BiLi2Mg in #123 was studied in WC (remark: doubtful: it includes the strain energy of another functional's geometry), where its energy of mixing from LiBi and LiMg in the P4/mmm structure equals -139.4 meV/atom.